Simulation summary

## CaH2O2, sheet, +1.5% biaxial strain in its plane
revPBE+D3(BJ) results
strain energy per atom: 1.641 meV/atom
avg. in-plane σ2D (tension > 0): 0.840 N/m

## CuPt-ordered GaAlAs2, uniaxial [0001] strain of +2.4%
PBE results
strain energy per atom: 4.921 meV/atom
axial stress under uniaxial loading (tensile positive): 2.830 GPa